First-principles data

ZrCu2Sn (space group Fm-3m) by vdW-DF-C09 -> DOS within ~0.2 eV of EF 0.422 states/eV per atom, mean Fermi speed 4.923 10⁵ m/s, GH 36.93 GPa, Hill-averaged Young's modulus 101.6 GPa, elastic stiffness coefficient c11 160.4 GPa, elastic stiffness coefficient c12 123.5 GPa
TiMnNiAl (space group F-43m) by OFR2 -> DOS within ~0.2 eV of EF 0.191 states/eV per atom, mean Fermi speed 1.633 10⁵ m/s
SrLaAg2Ga2 (space group P-3m1), uniaxial [11-20] strain of -1.2% by DFT (PBEsol) (remark: doubtful: it relaxed to a cell whose proportions differ from the given one's by over 8%) -> DOS within ~0.2 eV of EF 0.895 states/eV per atom, energy relative to the unstrained structure 0.743 meV/atom, uniaxial normal stress (compression negative) -0.668 GPa
Ca5Mg (space group P4/mmm) by DFT (r2SCAN) -> DOS within ~0.2 eV of EF 1.052 states/eV per atom, direction-averaged ωp 3.965 eV, free-carrier plasma energy in the ab plane 4.045 eV, free-carrier plasma energy in the c direction 3.801 eV, orientation-averaged ρλ product 16.49 10⁻¹⁶ Ω m², in-plane ρλ product 16.30 10⁻¹⁶ Ω m²
Hf4C3N (space group Cmmm) by DFT (PBEsol) -> DOS within ~0.2 eV of EF 0.170 states/eV per atom, GH 204.1 GPa, Hill-averaged Young's modulus 484.6 GPa, νH 0.188, longitudinal acoustic velocity (polycrystalline average) 6.346 km s⁻¹, polycrystalline shear wave velocity 3.936 km s⁻¹
Nb3Ru (space group P4/mmm) by hybrid DFT (HSE06) -> DOS within ~0.2 eV of EF 0.409 states/eV per atom, mean Fermi speed 6.850 10⁵ m/s
ordered ZrIn0.5Al0.5 (space group P4/mmm), (100) plane strained biaxially by +1% by SCAN -> DOS within ~0.2 eV of EF 0.616 states/eV per atom, mean Fermi speed 4.351 10⁵ m/s, energy relative to the unstrained structure 2.644 meV/atom, ⟨σ∥⟩ (tension positive) 2.102 GPa
Te (space group Pm-3m) by DFT (r2SCAN) -> DOS within ~0.2 eV of EF 0.562 states/eV per atom, mean Fermi speed 15.66 10⁵ m/s, ΔE (vs. P3121 phase) 77.85 meV/atom
AuGeP (space group P3m1) by SOGGA -> DOS within ~0.2 eV of EF 0.391 states/eV per atom, mean Fermi speed 9.759 10⁵ m/s
ZrNbAs (space group I4/mmm), at the lattice parameters of ZrNbSb by DFT (r2SCAN) -> DOS within ~0.2 eV of EF 0.542 states/eV per atom
CaCo2SiSb (space group I4mm) by DFT (PBEsol) -> DOS within ~0.2 eV of EF 0.624 states/eV per atom, GH 58.50 GPa, Hill-averaged Young's modulus 147.2 GPa, elastic stiffness coefficient c11 179.5 GPa, elastic stiffness coefficient c12 58.59 GPa, elastic stiffness coefficient c13 74.90 GPa
Ge3STe5 (space group P3m1) by rVV10 (remark: doubtful) -> DOS within ~0.2 eV of EF 0.476 states/eV per atom
GaAlNAs (space group R3m), [0001]–[11-20] shear strain: +3.6% by DFT (LDA) -> DOS within ~0.2 eV of EF 0.154 states/eV per atom, mean Fermi speed 5.128 10⁵ m/s, energy relative to the unstrained structure 2.409 meV/atom, σ_shear 1.364 GPa
TiTaNi2Al4 (space group Pmm2), -3% uniaxial strain along [001], other dimensions held by HSE03+SOC -> DOS within ~0.2 eV of EF 0.439 states/eV per atom, energy relative to the unstrained structure 10.52 meV/atom, uniaxial normal stress (compression negative) -8.241 GPa
LaNi2P2 (space group I4/mmm) by WC -> DOS within ~0.2 eV of EF 0.376 states/eV per atom
Ti4N (space group Pm-3m), at the lattice parameters of Zr4N by SCAN (remark: doubtful: the cells may be in different spin or electronic states, so their differences needn't come from the stated change) -> DOS within ~0.2 eV of EF 1.060 states/eV per atom
Sc4PSe3 (space group Pm-3m), (111) plane strained biaxially by +2% by WC (remark: doubtful) -> DOS within ~0.2 eV of EF 0.481 states/eV per atom
L12-ordered Fe3Pt, (111) plane strained biaxially by -1.5% by DFT (LDA) -> DOS within ~0.2 eV of EF 1.433 states/eV per atom, mean Fermi speed 3.787 10⁵ m/s, maximum atom-resolved spin moment 0.000 μB, spin polarisation near the Fermi level -32.84 %; vs measured: unstrained Fe3Pt (Cu3Au type, Pm-3m): ordered moment 2.7 μB (for Fe, 4.2 K, atomically ordered)
Pd2Au (space group I4/mmm) by HSE12 -> DOS within ~0.2 eV of EF 0.458 states/eV per atom, mean Fermi speed 7.181 10⁵ m/s
TiNbCoSi2 (space group I-4m2), under 7.5 GPa by TM -> DOS within ~0.2 eV of EF 0.716 states/eV per atom, spin polarisation near the Fermi level 5.51 %, maximum atom-resolved spin moment 1.191 μB
SbGa2NAs2 (space group Imm2) by DFT (LDA) -> DOS within ~0.2 eV of EF 0.316 states/eV per atom
Fe3PtMn2 (space group Cmmm), at the lattice parameters of Fe3PtPd2 by optB88-vdW -> DOS within ~0.2 eV of EF 1.429 states/eV per atom, spin polarisation near the Fermi level -10.64 %, maximum atom-resolved spin moment 3.035 μB
L12 YAl3 (space group Pm-3m) by HSEsol -> DOS within ~0.2 eV of EF 0.247 states/eV per atom, mean Fermi speed 9.813 10⁵ m/s
WPtRh (space group I4mm) by optB86b-vdW -> DOS within ~0.2 eV of EF 0.749 states/eV per atom, mean Fermi speed 5.058 10⁵ m/s, direction-averaged ωp 6.493 eV, free-carrier plasma energy in the ab plane 7.527 eV, orientation-averaged ρλ product 6.954 10⁻¹⁶ Ω m², in-plane ρλ product 5.314 10⁻¹⁶ Ω m²
TiW6 (space group R-3m) by r2SCAN+D3(BJ)-ATM -> DOS within ~0.2 eV of EF 0.386 states/eV per atom
TiPtS3Te (space group P3m1) by DFT (LDA) -> DOS within ~0.2 eV of EF 0.265 states/eV per atom
BaSi2 (space group P6/mmm), (11-20) biaxial strain, ε∥ = -3%, ε⊥ = 0 by DFT (PBEsol) -> DOS within ~0.2 eV of EF 0.513 states/eV per atom, mean Fermi speed 5.414 10⁵ m/s, ⟨σ∥⟩ (tension positive) -4.786 GPa
CrAl (space group Pm-3m) by hybrid DFT (HSE06) (remark: not the ground state) -> DOS within ~0.2 eV of EF 0.257 states/eV per atom, spin polarisation near the Fermi level -21.78 %, maximum atom-resolved spin moment 3.069 μB
InGa3P2Sb2 (space group P3m1), (0001) plane strained biaxially by -1.5% by r2SCAN+SOC -> DOS within ~0.2 eV of EF 0.019 states/eV per atom, energy relative to the unstrained structure 5.395 meV/atom, ⟨σ∥⟩ (tension positive) -2.284 GPa
W2ZrTiN4 (space group P3m1) by HSEsol -> DOS within ~0.2 eV of EF 0.387 states/eV per atom
Pd5AgS (space group P4/mmm), on the lattice of Pd5AgSe by GAM (remark: doubtful) -> DOS within ~0.2 eV of EF 0.593 states/eV per atom
LaPtSn (space group P-6m2), (11-20) plane strained biaxially by -3.6% by DFT (PBEsol) -> DOS within ~0.2 eV of EF 0.469 states/eV per atom, mean Fermi speed 4.461 10⁵ m/s, ⟨σ∥⟩ (tension positive) -4.841 GPa